Formula & Space group & Method & Result \\
\hline
V$_4$Ti$_2$O$_9$ & #165 & r2SCAN+U & electron DOS effective mass 13 m_0; effective density of states at the conduction band edge at 300 K 1.1e+21 per cm³; energy difference from the first conduction band to the next with the same spin 0.00 eV; effective mass of holes 3.6 m_0; hole density-of-states effective mass 4.1 m_0; valence band effective density of states N$_v$ at 300 K 2.1e+20 per cm³ \\
ordered HgIn$_{0.5}$Al$_{0.5}$Cl$_2$ & #8 & r2SCAN+rVV10 & electron DOS effective mass 2.2 m_0; effective density of states at the conduction band edge at 300 K 8.4e+19 per cm³; splitting between the lowest and second-lowest conduction bands 0.36 eV; effective mass of holes 0.18 m_0; hole density-of-states effective mass 0.47 m_0; valence band effective density of states N$_v$ at 300 K 8.1e+18 per cm³ \\
K5Tl(CO3)Se3 & P-1 & r2SCAN & electron DOS effective mass 0.71 m_0; effective density of states at the conduction band edge at 300 K 1.5e+19 per cm³; splitting between the lowest and second-lowest conduction bands 0.36 eV; effective mass of holes 4.0 m_0; hole density-of-states effective mass 4.9 m_0; valence band effective density of states N$_v$ at 300 K 2.7e+20 per cm³ \\
MoPuPaO$_6$ & #163 & r2SCAN & electron DOS effective mass 2.0 m_0; effective density of states at the conduction band edge at 300 K 7.2e+19 per cm³; energy difference from the first conduction band to the next with the same spin 0.03 eV; energy offset to the CBM of the other spin channel 0.84 eV; effective mass of holes 4.4 m_0; hole density-of-states effective mass 8.2 m_0 \\